{"formula": "α-cristobalite SiO2(101) with a single-silanol density of 4.9 nm⁻²", "case": "band of the O-H stretch of weakly hydrogen-bonded OH bonded to Si (one mode per cell) at the reacting site after the step O-H* + Mo(NMe2)4 → O-Mo(NMe2)3* + HNMe2, 1.6 nm² cell", "xc": "PBEsol", "remark": "the product may have lower forms", "mean length of the stretching bonds [Å]": 0.981}
{"formula": "β-Si3N4(0001) with 6.0 NH2 and 6.0 NH per nm²", "case": "band of the antisymmetric N-B stretch of BH2 bonded to B and N (2 modes per cell) at the reacting site after the step N-H* + B2H6 → N-B2H5* + H2, 1.5 nm² cell", "xc": "PBEsol", "remark": "the product may have lower forms", "mean length of the stretching bonds [Å]": 1.544}
{"formula": "OH-terminated amorphous InGaZnO4 (6.9 OH nm⁻²)", "case": "band of the Si-O stretch of O bonded to Ga and Si (one mode per cell) at the reacting site after the step O-SiH2(NHtBu)* + H2O → O-SiH2(OH)* + tBuNH2 (earlier: SiH2(NHtBu)2 binds at O-H and loses NHtBu as tBuNH2), 1.2 nm² cell", "xc": "r2SCAN+rVV10", "remark": "one small patch, and a learned potential made the glass; the product may have lower forms", "mean length of the stretching bonds [Å]": 1.608, "Cartesian force constant between the bond's two atoms (along the bond) [eV/Å²]": 30.2, "share of the named motion in the band [%]": 59}
{"formula": "Si(100)-(2×1), with one H on each dimer atom", "case": "band of the C-H stretch of CH2 bonded to C and N (the 3rd highest in wavenumber of 4 such; one mode per cell) at the reacting site after the step Si-H* + Hf(NEt2)4 → Si-Hf(NEt2)3* + HNEt2, 1.2 nm² cell", "xc": "PBEsol", "remark": "the product may have lower forms", "mean length of the stretching bonds [Å]": 1.128}
{"formula": "OH-terminated amorphous HfO2 (6.7 OH nm⁻²)", "case": "band of the O-H stretch of OH bonded to two Hf (one mode per cell) at the reacting site before the step O-H* + HfCl4 → O-HfCl3* + HCl, 1.2 nm² cell", "xc": "PBEsol", "remark": "one small patch, and a learned potential made the glass", "mean length of the stretching bonds [Å]": 0.972}